Computed values

r²SCAN run on 2H-CdS (P6₃mc) with In substituting for 1.39% of the Cd, 2.8×10²⁰ cm⁻³, non-SOC calculation, ordered array of charge-neutral dopants, undoped r2SCAN+rVV10 cell parameters (remark: not checked against measurements) finished: electron Fermi energy (E_F − E_c) from the unperturbed host band structure at the same carrier concentration = 0.679 eV, rigid-band DOS at E_F of the host at the same n-type carrier concentration = 8.2e+20 per eV per cm³
TASK on r2SCAN geometries run on MgZnO2 (Pmc21) with F on 1.56% of the O sites (6.6×10²⁰ cm⁻³), ordered alloy, periodic array of neutral dopants, site beside 2 Mg and 2 Zn, at the undoped r2SCAN lattice, site symmetry m, no spin-orbit coupling (remark: not checked against measurements; another form is close in energy, and other methods may prefer it) finished: electron Fermi energy (E_F − E_c) from the unperturbed host band structure at the same carrier concentration = 0.687 eV, rigid-band DOS at E_F of the host at the same n-type carrier concentration = 1.6e+21 per eV per cm³
r²SCAN run on ZnO (P63mc) with Tl on 6.25% of the Zn sites (2.6×10²¹ cm⁻³), periodic array of neutral dopants, at the undoped r2SCAN lattice, no spin-orbit coupling (remark: not checked against measurements) finished: electron Fermi energy (E_F − E_c) from the unperturbed host band structure at the same carrier concentration = 1.769 eV, rigid-band DOS at E_F of the host at the same n-type carrier concentration = 3.3e+21 per eV per cm³
LAK on r2SCAN geometries run on ZnO (P63mc) at a doping level of 2.6×10²¹ cm⁻³ (6.25% substitution of Zn by Bi), periodic dopants in the neutral charge state, lattice vectors of the r2SCAN-relaxed undoped host, spin-orbit effects omitted (remark: not checked against measurements; the Fermi level is uncertain) finished: E_F relative to the CB edge = 0.989 eV
LAK on r2SCAN geometries run on Sb-substituted cubic SrTiO3 (Pm-3m) ([Sb] = 6.2×10²⁰ cm⁻³, 3.7% of Ti sites), periodic dopants in the neutral charge state, lattice vectors of the r2SCAN-relaxed undoped host, spin-orbit effects omitted (remark: not checked against measurements; forms that distort the whole host were lower) finished: electron Fermi energy (E_F − E_c) from the unperturbed host band structure at the same carrier concentration = 0.108 eV, rigid-band DOS at E_F of the host at the same n-type carrier concentration = 9.5e+21 per eV per cm³
TASK on r2SCAN geometries run on 2H-CdS (P6₃mc) with Al substituting for 2.78% of the Cd, 5.5×10²⁰ cm⁻³, non-SOC calculation, ordered array of charge-neutral dopants, undoped r2SCAN+rVV10 cell parameters (remark: not checked against measurements) finished: Fermi energy above the conduction band edge for jellium doping of the pure host to the same electron density = 0.829 eV
LAK on r2SCAN geometries run on Cl-substituted cubic ZnS (F-43m) ([Cl] = 8.0×10²⁰ cm⁻³, 3.12% of S sites), periodic dopants in the neutral charge state, lattice vectors of the r2SCAN-relaxed undoped host, spin-orbit effects omitted (remark: not checked against measurements; the sampled k-points may miss some valleys) finished: Fermi energy above the conduction band edge for jellium doping of the pure host to the same electron density = 0.922 eV
r²SCAN run on anatase TiO2 (I41/amd) containing 4.6×10²⁰ cm⁻³ substitutional F on O sites (0.781% site fraction), periodic dopants in the neutral charge state, lattice vectors of the r2SCAN-relaxed undoped host, spin-orbit effects omitted (remark: not checked against measurements) finished: E_F relative to the CB edge = 0.208 eV